Simulation summary

According to PBEsol, the (101) surface of Ti3Ru2 in P4/mmm (9.0 Å film) has a surface energy σ of 2.93 J/m².
At the HSE06 level, the (110) facet of tetragonal intermetallic YZrZn₂ in P4/mmm (film 7.2 angstroms in thickness) shows a computed E_g of 0.00 eV.
At the r2SCAN+D3(BJ)-ATM level, As substituting for Te (site 2 of 3) in Mg2Cd2SeTe3 in C2 (1 in 12) shows a net spin magnetisation per cell of 1 μB and a maximum site-projected spin moment of 0.365 μB.
According to vdW-DF-cx, a neutral V_Ta center (site 1 of 2) in monoclinic Ti₂CrTa₃C₆ (titanium chromium tantalum carbide) in C2/m (24 atoms per supercell, pure elements as reference) (remark: doubtful: it includes the strain energy of another functional's geometry) has a formation energy E_f of 6.00 eV.
At the r2SCAN+rVV10 level, a neutral V_Se center in trigonal MnNiSe₂ (manganese nickel selenide) in P3̄m1 (36 atoms per supercell, pure elements as reference) (remark: doubtful: it includes the strain energy of another functional's geometry) shows a formation energy E_f of 1.94 eV.
According to vdW-DF-cx, the (100) surface of Sr2Cu2ZnO2S2 in I4/mmm (7.9 Å film) has an electron affinity χ of 2.91 eV.
At the r²SCAN level, the (100) facet of tetragonal SrIrCoSi₂ (strontium iridium cobalt silicide) in I4̄m2 (film 8.0 angstroms in thickness) shows a density of states within about 0.2 eV of the Fermi energy of 0.442 states/eV per atom.
According to PBEsol, a neutral Sc interstitial in MgScZn3 in P21/m (40-atom cell) has a density of states within about 0.4 eV of the Fermi energy of 0.537 states/eV per atom.
According to HSEsol, the (112̄0) facet of trigonal Hg₂STe₂Zn in P3m1 (film 4.4 angstroms in thickness) has an ionisation energy of 5.88 eV.
According to PET-OMat-S (machine-learned potential), tetragonal intermetallic Hf₈Sn in I4/mmm has an E_f of -0.11 eV atom⁻¹.
According to HSE06, tetragonal intermetallic TiTaCo₂Al₄ in P4mm has a compression modulus of 143 GPa.
At the MACE-MPA-0 (machine-learned potential) level, Hf4V3Fe3W2 in R-3m shows an elastic stiffness coefficient c44 of 54.94 GPa, a highest Γ-point phonon frequency of the simulation cell of 280.1 cm⁻¹, a polycrystalline Poisson's ratio ν (Hill average) of 0.336, a longitudinal sound velocity v_l (polycrystalline) of 4.580 km/s, a shear sound speed (polycrystalline) of 2.276 km/s and an elastic-constant Debye temperature T_D of 301.0 K.